- tetragonal Au2HgO4 in I41/a: r²SCAN magnetic moment 0.00 μB/atom
- monoclinic BePbGeO4 in Cc: GGA-PBEsol magnetic moment 0.00 μB/atom
- orthorhombic TlC2O2 in Fmm2: r2SCAN+rVV10 magnetic moment 0.00 μB/atom
- trigonal Li7PS2 in P3m1: GGA-PBE magnetic moment 0.00 μB/atom
- trigonal SnB2O3F2 in P3: r2SCAN+rVV10 magnetic moment 0.00 μB/atom
- cubic Ta4Li3NaO12 in Im-3: r2SCAN+rVV10 magnetic moment 0.00 μB/atom
- TaO2 in I41/amd: r²SCAN magnetic moment 0.00 μB/atom
- tetragonal InRbH4 in I41/a: r2SCAN+rVV10 magnetic moment 0.00 μB/atom
- tetragonal BaTl2Te4 in I422: r2SCAN+rVV10 magnetic moment 0.00 μB/atom
- Rb2LuInF6 in Fm-3m: r2SCAN+rVV10 magnetic moment 0.00 μB/atom
- hexagonal PtPrAs in P63/mmc: r2SCAN+rVV10 (remark: 4f moments left out) magnetic moment 0.00 μB/atom
- monoclinic silver(II) oxide in C2/m: r2SCAN+rVV10 magnetic moment 0.00 μB/atom